Calculated properties

Sr2HfSnO6(100) surface in I4/m, tetragonal (8.5 Å slab) was studied in revPBE, where its ionization energy equals 5.52 eV. InAl2AsSb2(100) surface in I-4m2, tetragonal (8.6 Å slab) was studied in HSE06@PBE, where its ionization energy equals 5.00 eV. A sheet of CdTeMoO6 in P-42_1m, tetragonal (1-layer) was studied in HSE06@PBE, where its ionization energy equals 8.87 eV. Within PBE, a sheet of Bi2Te3 (bismuth telluride) in R-3m, rhombohedral (number of layers: 2) is found to have an ionization energy of 4.95 eV. Experiment gives Bi2Te3 (R-3m) an ionisation energy of 5.3 eV (photoemission threshold). Within TPSS, Mg2ZnO3(10-10) surface in P-3m1, trigonal (10.4 Å slab) is found to have an ionization energy of 3.87 eV. Within PBEsol, CdHgZnSe3(11-20) surface in P3m1, trigonal (6.3 Å slab) is found to have an ionization energy of 5.54 eV. The (001) surface of Nb2HfO6 in P42/mnm (17.9 Å film) was studied in HSE06 (remark: doubtful: the cells may differ in a second way, such as a distortion that only some of them made, so their differences needn't come from the stated change), where its ionization energy equals 4.73 eV. Within r2SCAN, the (10-10) facet of CsCdBr3 (cesium cadmium bromide) in P6_3/mmc, hexagonal (19.8 Å slab) is found to have an ionization energy of 6.08 eV. Within LDA, a sheet of MoSeTe in P6_3mc, hexagonal (number of layers: 2) (remark: doubtful) is found to have an ionization energy of 4.33 eV. A sheet of SnO (tin monoxide) in Pmn2_1, orthorhombic (number of layers: 4) was studied in HSE06@PBE, where its ionization energy equals 5.52 eV. When SnO (P4/nmm) is measured, the ionisation energy is 4.65 eV (film, p-type, measured in air, photoelectron spectroscopy in air). Within PBEsol, ordered PbS0.8Se0.2(010) surface in Immm, orthorhombic (5.9 Å slab) is found to have an ionization energy of 4.35 eV. orthorhombic silver indium sulfide(100) surface (10.5 Å slab) was studied in LDA, where its ionization energy equals 5.92 eV.